Computed values

Compound; Case; Theory; Mean Bader net atomic charge on beryllium [e]; Mean Bader net atomic charge on zirconium [e]; Mean Bader net atomic charge on oxygen [e]
polar orthorhombic (Pca21) ZrO2 with Be on 6.25% of the cation sites and compensating vacancies on 3.12% of the O sites; stress-free, one quasi-random Zr30Be2O62 cell; r2SCAN+rVV10; 1.75; 2.69; -1.36